Simulation summary

| compound | symmetry | functional | calculated band gap [eV] |
|---|---|---|---|
| NiO2 | P63mc | HSE06+D3 | 2.6 |